First-principles data

Within r2SCAN-D4/SMD//B3LYP-D4, HF attack on a Si(OH)3-OSi(OH)3 cluster representing SiO2 with Si–O bond rupture in aqueous medium (2 further explicit waters, etchant at 1 mol/L, associative path) (remark: this method missed its lab check; the change with temperature is unreliable) is found to have a decadic logarithm of the Eyring–Polanyi rate per bond in s⁻¹ at 80 °C with etchant at 1 mol dm⁻³ of 4.2.